We ran HSE06@PBE on CsKBa4As2Br4 (Imm2, #44) and found that its theoretical band gap is 1.72 eV.
When a (0001) slab of karelianite (vanadium sesquioxide) (film thickness 9.5 Å) is calculated with r²SCAN+D3(BJ)-ATM (remark: doubtful: the result may owe much to the strain of another method's geometry), the spin polarisation near the Fermi level is 81.58 % and the largest spin moment on one atom is 1.416 μB.
When a (11-20) slab of HfWN2 (P-6m2, #187) (film thickness 4.4 Å) is calculated with GGA-PBEsol, the density of states within about 0.2 eV of the Fermi level is 0.801 states/eV per atom.
When a film, in (100) orientation, of SrAl4 (t ≈ 11 Å, outermost Al atoms replaced with Ga) is calculated with GGA-PBEsol, the density of states within about 0.2 eV of the Fermi level is 0.390 states/eV per atom.
When PtSeTe (P3m1) is calculated with LDA, the density of states within about 0.2 eV of the Fermi level is 0.351 states/eV per atom.
We ran SevenNet-l3i5 (machine-learned potential) on K6SO5 (P31m, #157) (remark: doubtful: the cell and its end members may not have kept one structure) and found that its energy of mixing from KS and KO in the P-62m structure is -12.10 meV/atom.
We ran GGA-PBEsol on a two-dimensional crystal of Mo3Te2Se4 (remark: doubtful: the cell and its end members may not have kept one structure) and found that its energy of mixing from MoTe2 and MoSe2 as such sheets is 7.003 meV/atom.
When a (010) slab of HfTiN2 (C2/m, #12) (film thickness 4.6 Å) is calculated with GGA-PBEsol, the surface energy is 3.09 J/m².